At the r²SCAN, of the electrons alone level, trigonal Sn3Li3AsP2 [P31m, #157] shows a refractive index of 3.249 and a birefringence of 0.641.

According to PBEsol, of the electrons alone, at long wavelengths, cubic Nb2K2Si3O12 [P213, #198] has a refractive index of 1.913 and a birefringence of 0.000.

According to r²SCAN, of the electrons alone, at long wavelengths, monoclinic Ca4Si9O19F6 [P2, #3] has a refractive index of 1.522 and a birefringence of 0.010.

At the r²SCAN, of the electrons alone, at long wavelengths level, monoclinic Be3Na2O4 [C2, #5] shows a refractive index of 1.646 and a birefringence of 0.019.

According to r²SCAN, of the electrons alone, at long wavelengths, orthorhombic HfNaRbF6 [Pna21, #33] has a refractive index of 1.400 and a birefringence of 0.013.

At the r²SCAN, of the electrons alone level, monoclinic HfLiKTe3 [P21/m, #11] shows a refractive index of 2.685 and a birefringence of 0.898.

According to r²SCAN, of the electrons alone, at long wavelengths, rhombohedral sodium tantalum oxide (NaTaO3) [R3m, #160] has a refractive index of 2.137 and a birefringence of 0.015.

According to r²SCAN, of the electrons alone, at long wavelengths, cubic ThBaF6 [Pm-3, #200] has a refractive index of 1.750 and a birefringence of 0.000.

At the r²SCAN, of the electrons alone, at long wavelengths level, NaInO2 [R-3m] shows a refractive index of 1.891 and a birefringence of 0.216.

At the r²SCAN, of the electrons alone, at long wavelengths level, rhombohedral calcium magnesium tungstate (Ca2MgWO6) [R3, #146] shows a refractive index of 2.017 and a birefringence of 0.016.

At the r²SCAN, of the electrons alone, at long wavelengths level, monoclinic dicalcium hexaborate (Ca2B6O11) [P21/c, #14] shows a refractive index of 1.657 and a birefringence of 0.069.

According to r²SCAN, of the electrons alone, at long wavelengths, monoclinic BaN3Cl [P21/m, #11] has a refractive index of 1.754 and a birefringence of 0.326.

At the r²SCAN, of the electrons alone, at long wavelengths level, rhombohedral ScAgS2 [R3m, #160] shows a refractive index of 2.728 and a birefringence of 0.082.

According to r²SCAN, of the electrons alone, at long wavelengths, Ga2O3 [P21] has a refractive index of 1.970 and a birefringence of 0.029. Experimentally, Ga2O3 (C2/m) has a refractive index of 1.92 (at 589 nm).

At the r²SCAN, of the electrons alone, at long wavelengths level, Na4C2N4H2(CN2) [C2] shows a refractive index of 1.614 and a birefringence of 0.066.

According to r²SCAN, of the electrons alone, at long wavelengths, hexagonal LiNaO2 [P63/mmc, #194] has a refractive index of 1.588 and a birefringence of 0.144.